Simulation summary

We ran RPBE ΔSCF on r2SCAN+rVV10 geometries on a C atom (bonded to 3 H and N; one of 4 alike) of intact adsorbed W(NtBu)2(NMe2)2 on bare, unpassivated NiSi(010) (space group No. 62, Pnma setting, b shortest) (coverage = 0.44/nm2) (remark: not checked against measurements; the thin slab distorts; the surface is metastable, as it has a lower form; partly dissociated, with a bond stretched by over 18%) and found that its core-level C 1s binding-energy shift (relative to C bonded to 3 H and N in gaseous W(NtBu)2(NMe2)2, after adding the adsorbate-free surface's work function) is -0.77 eV. We ran HSE06 ΔSCF on r2SCAN+rVV10 geometries on a C atom (in C5H14InO; bonded to 3 H and In; one of 2 alike) of reacted InMe2(OiPr) (turned into C5H14InO (with H from the slab, on O)) on α-cristobalite SiO2(101) with 4.9 single silanols per nm² (coverage 0.61 per nm²) (remark: not checked against measurements; other products may be lower) and found that its core-level C 1s binding-energy shift (relative to C bonded to 3 H and In in gaseous InMe2(OiPr)) is -0.26 eV. When a C atom (bonded to 3 H and C, and to Ti of the surface) of intact adsorbed SiH3(NiPr2) on bare C54-TiSi2(001) (coverage 0.64 per nm²) is calculated with PBEsol ΔSCF on r2SCAN+rVV10 geometries (remark: not checked against measurements; the thin slab distorts; the surface is metastable, as it has a lower form; a bond of the surface opens), the core-level C 1s binding-energy shift (relative to C bonded to 3 H and C in gaseous SiH3(NiPr2), after adding the adsorbate-free surface's work function) is -1.47 eV. We ran RPBE ΔSCF on r2SCAN+rVV10 geometries on a C atom (bonded to H, 2 C and Ru, and to Mo of the surface) of intact adsorbed (2,4-dimethylpentadienyl)(ethylcyclopentadienyl)ruthenium on adsorbate-free Mo(110) (coverage = 0.89/nm2) (remark: not checked against measurements; partly dissociated, with a bond stretched by over 18%) and found that its core-level C 1s binding-energy shift (relative to C bonded to H, 2 C and Ru in gaseous Ru(EtCp)(dmpd), 1.42, 1.43 and 2.20 Å from its heavy neighbours, after adding the adsorbate-free surface's work function) is -0.52 eV.